DFT results

MgCu₈In₃ in P3m1, Pb dopant on an In site (PbIn) (next to 12 Cu, 3 In and 1 Mg), 1 out of 9 / HSE / density of states N(E) averaged over approximately E_F ± 0.4 eV 0.186 states/eV per atom
AuCuSn2 in P-3m1 / HSEsol / density of states N(E) averaged over approximately E_F ± 0.4 eV 0.276 states/eV per atom
cubic antiperovskite Sr₃SnO, Te dopant on a Sn site (TeSn), 1 out of 8 / DFT-LDA (remark: doubtful) / energy of substitution -0.4 eV
MgRh6Si4 in P-6m2, neutral Si-on-Rh antisite (5-fold site), 33-atom cell, from the pure elements / rSCAN (remark: doubtful: it includes the strain energy of another functional's geometry) / energy of formation 1.5 eV